Computed values

SiClCH₂CHCH₂* → SiCH₂CHCH₂* + Cl* on the Si-terminated CoSi₂(111) surface by harmonic transition-state theory on r2SCAN+rVV10//rev-vdW-DF2 (remark: the same calculation in rev-vdW-DF2 missed its lab check on barriers; the saddle has no imaginary mode on a rigid slab) → decadic logarithm of the forward rate coefficient in s⁻¹ at 200 °C 1.3, decadic logarithm of the forward rate coefficient in s⁻¹ at 300 °C 3.4, decadic logarithm of the forward rate coefficient in s⁻¹ at 400 °C 4.9, log10(k_rev/s⁻¹) at 300 °C, per site at unit coverages 3.1
surface reaction NH₃_ads → NH₂_ads + H_ads on single-crystal Ru(0001) by harmonic transition-state theory on RPBE//rev-vdW-DF2 → decadic logarithm of the forward rate coefficient in s⁻¹ at 200 °C -0.6, decadic logarithm of the forward rate coefficient in s⁻¹ at 300 °C 1.7, decadic logarithm of the forward rate coefficient in s⁻¹ at 400 °C 3.2, log10(k_rev/s⁻¹) at 300 °C, per site at unit coverages 1.4, common logarithm of the reaction probability per molecule striking the surface from the gas at 300 °C -8.8
reaction Al(C₂H₅)₃I* + TiI₃* → Al(C₂H₅)₂I* + Ti(C₂H₅)I₃* on the Al-terminated Al₃Ti(110) surface by harmonic transition-state theory on rev-vdW-DF2 (remark: this method missed its lab check on barriers; the barrier may be too low, as DFT didn't follow the whole path) → log10(k_f/s⁻¹) at 200 °C, per site at unit coverages 5.6, log10(k_f/s⁻¹) at 300 °C, per site at unit coverages 6.7, log10(k_f/s⁻¹) at 400 °C, per site at unit coverages 7.5, log10(k_rev/s⁻¹) at 300 °C, per site at unit coverages 4.3
the reaction CH3CH2I* → C2H5* + I* on Mo(110) by harmonic transition-state theory on r2SCAN+rVV10//rev-vdW-DF2 (remark: the same calculation in rev-vdW-DF2 missed its lab check on barriers) → decadic logarithm of the forward rate coefficient in s⁻¹ at 200 °C 10.9, decadic logarithm of the forward rate coefficient in s⁻¹ at 300 °C 11.3, decadic logarithm of the forward rate coefficient in s⁻¹ at 400 °C 11.6, log10(k_rev/s⁻¹) at 300 °C, per site at unit coverages -8.3, common logarithm of the reaction probability per molecule striking the surface from the gas at 300 °C 0.0
the reaction Zr(CH2)* → Zr* + CH2* on Si-terminated ZrSi2(021) (axes c < a < b) by harmonic transition-state theory on r2SCAN+rVV10//rev-vdW-DF2 (remark: the same calculation in rev-vdW-DF2 missed its lab check on barriers) → decadic logarithm of the forward rate coefficient in s⁻¹ at 200 °C 3.0, decadic logarithm of the forward rate coefficient in s⁻¹ at 300 °C 4.8, decadic logarithm of the forward rate coefficient in s⁻¹ at 400 °C 6.0, log10(k_rev/s⁻¹) at 300 °C, per site at unit coverages 4.4
elementary step CH₃CH* → CH₃* + CH* on Si-terminated IrSi(011) (b < a < c setting) by harmonic transition-state theory on RPBE//rev-vdW-DF2 → decadic logarithm of the forward rate coefficient in s⁻¹ at 200 °C -5.8, decadic logarithm of the forward rate coefficient in s⁻¹ at 300 °C -2.4, decadic logarithm of the forward rate coefficient in s⁻¹ at 400 °C 0.0, log10(k_rev/s⁻¹) at 300 °C, per site at unit coverages -0.6
CH₂CCH* dissociation into CH₂C* and CH* on Ir(111) by harmonic transition-state theory on RPBE//rev-vdW-DF2 → decadic logarithm of the forward rate coefficient in s⁻¹ at 200 °C 4.8, decadic logarithm of the forward rate coefficient in s⁻¹ at 300 °C 6.3, decadic logarithm of the forward rate coefficient in s⁻¹ at 400 °C 7.3, log10(k_rev/s⁻¹) at 300 °C, per site at unit coverages 0.3
the reaction Co(Me-amd)* → Co(CH3NC(CH3)NCH2)* + H* on Al/Co-terminated CoAl(110), Me-amd: N,N'-dimethylacetamidinate by harmonic transition-state theory on r2SCAN+rVV10//rev-vdW-DF2 (remark: the same calculation in rev-vdW-DF2 missed its lab check on barriers; the energy of spin polarization is rev-vdW-DF2's; the slab's lower magnetic state isn't used) → decadic logarithm of the forward rate coefficient in s⁻¹ at 200 °C 11.5, decadic logarithm of the forward rate coefficient in s⁻¹ at 300 °C 11.8, decadic logarithm of the forward rate coefficient in s⁻¹ at 400 °C 12.0
COOH* dissociation into CO* and OH* on W(110) by harmonic transition-state theory on RPBE//rev-vdW-DF2 → decadic logarithm of the forward rate coefficient in s⁻¹ at 200 °C 9.1, decadic logarithm of the forward rate coefficient in s⁻¹ at 300 °C 9.8, decadic logarithm of the forward rate coefficient in s⁻¹ at 400 °C 10.3, log10(k_rev/s⁻¹) at 300 °C, per site at unit coverages 0.4
surface reaction C₂H₂_ads → CHC_ads + H_ads on single-crystal Ni(111) by harmonic transition-state theory on RPBE//rev-vdW-DF2 → decadic logarithm of the forward rate coefficient in s⁻¹ at 200 °C 1.7, decadic logarithm of the forward rate coefficient in s⁻¹ at 300 °C 3.8, decadic logarithm of the forward rate coefficient in s⁻¹ at 400 °C 5.3, log10(k_rev/s⁻¹) at 300 °C, per site at unit coverages 6.3, common logarithm of the reaction probability per molecule striking the surface from the gas at 300 °C 0.0
the reaction AlH(N(CH3)2)2* → Al(N(CH3)2)2* + H* on Al-terminated Al3Ta(110) by harmonic transition-state theory on r2SCAN+rVV10//rev-vdW-DF2 (remark: the same calculation in rev-vdW-DF2 missed its lab check on barriers; no saddle was found on the path) → decadic logarithm of the forward rate coefficient in s⁻¹ at 200 °C 5.1, decadic logarithm of the forward rate coefficient in s⁻¹ at 300 °C 6.7, decadic logarithm of the forward rate coefficient in s⁻¹ at 400 °C 7.8, common logarithm of the reaction probability per molecule striking the surface from the gas at 300 °C 0.0
decomposition SiOCH₃* ⟶ CH₃O* + Si* over Si-terminated TaSi₂(101̄2) by harmonic transition-state theory on optB88-vdW//rev-vdW-DF2 (remark: the same calculation in rev-vdW-DF2 missed its lab check on barriers) → decadic logarithm of the forward rate coefficient in s⁻¹ at 200 °C 3.5, decadic logarithm of the forward rate coefficient in s⁻¹ at 300 °C 5.0, decadic logarithm of the forward rate coefficient in s⁻¹ at 400 °C 6.0, log10(k_rev/s⁻¹) at 300 °C, per site at unit coverages 3.6
the reaction Ti(N(CH3)2)(NH)* → Ti(N(CH3)2)* + NH* on N/Ti-terminated TiN(100) by harmonic transition-state theory on RPBE//rev-vdW-DF2 (remark: the saddle has no imaginary mode on a rigid slab) → decadic logarithm of the forward rate coefficient in s⁻¹ at 200 °C -13.7, decadic logarithm of the forward rate coefficient in s⁻¹ at 300 °C -9.0, decadic logarithm of the forward rate coefficient in s⁻¹ at 400 °C -5.8, log10(k_rev/s⁻¹) at 300 °C, per site at unit coverages 10.2
dissociation of adsorbed Ta(CH₃O)(NH₃) to adsorbed Ta(NH₃) and CH₃O on N-terminated ε-TaN(101̄1) by harmonic transition-state theory on optB88-vdW//rev-vdW-DF2 (remark: the same calculation in rev-vdW-DF2 missed its lab check on barriers) → decadic logarithm of the forward rate coefficient in s⁻¹ at 200 °C 0.2, decadic logarithm of the forward rate coefficient in s⁻¹ at 300 °C 2.2, decadic logarithm of the forward rate coefficient in s⁻¹ at 400 °C 3.5, log10(k_rev/s⁻¹) at 300 °C, per site at unit coverages 3.1
reaction CpH* → (Cp)* + H* on Si-terminated MnP-type RhSi(011) (axes b < a < c) by harmonic transition-state theory on RPBE//rev-vdW-DF2 → decadic logarithm of the forward rate coefficient in s⁻¹ at 200 °C 2.6, decadic logarithm of the forward rate coefficient in s⁻¹ at 300 °C 4.6, decadic logarithm of the forward rate coefficient in s⁻¹ at 400 °C 5.9, log10(k_rev/s⁻¹) at 300 °C, per site at unit coverages 5.5, common logarithm of the reaction probability per molecule striking the surface from the gas at 300 °C -8.9
surface reaction SiHI₃(ads) → SiHI₂(ads) + I(ads) on C49-TiSi₂(021) with Si termination (lattice parameters a < c < b) by harmonic transition-state theory on optB88-vdW//rev-vdW-DF2 (remark: the same calculation in rev-vdW-DF2 missed its lab check on barriers; the saddle is mainly another motion than the bond's breaking) → decadic logarithm of the forward rate coefficient in s⁻¹ at 200 °C 11.0, decadic logarithm of the forward rate coefficient in s⁻¹ at 300 °C 11.3, decadic logarithm of the forward rate coefficient in s⁻¹ at 400 °C 11.4, common logarithm of the reaction probability per molecule striking the surface from the gas at 300 °C -0.2